{"formula": "O vacancy filled by one H in amorphous InGaZnO₄", "case": "charge +1, with H bonded to Ga at 1.60 Å, Zn at 2.18 Å, In at 2.29 Å, and 2.44 Å from the nearest O", "xc": "r²SCAN", "remark": "a learned potential made the glass; this method's wavenumbers just missed their lab check", "harmonic ν_max of H [cm^-1]": 1757, "Bader charge of the hydrogen atom [e]": -0.46}